compound; symmetry; functional; remark; mixing energy relative to Y₄SnSbSe₂ and Y₄SnSbS₂ in the P2/m structure [meV/atom]
monoclinic SSbSeSnY₄; P2/m, no. 10; rVV10; doubtful: it includes the strain energy of another functional's geometry; 1.924